bare Si(100) in the p(2×2) buckled-dimer reconstruction, I atom (bonded to Ti) of intact adsorbed TiI4, coverage = 0.85/nm2 / r2SCAN+rVV10 (remark: at best metastable, as a reacted form is lower) / iodine–titanium bond length 2.63 Å / height above the topmost non-hydrogen atom of the adsorbate-free surface 4.7 Å
fluorinated anatase TiO₂(101) slab with F densities of 5.2 nm⁻² (terminal) and 5.2 nm⁻² (bridging), I atom (bonded to Ti of the surface) of reacted SiH2I2 (split into FH2ISi (with F from the slab, with no bond to the surface) and I (on Ti)), coverage = 0.86/nm2 / r2SCAN+rVV10 (remark: other products may be lower) / iodine–titanium bond distance to the surface 2.58 Å / height above the topmost non-hydrogen atom of the adsorbate-free surface 0.8 Å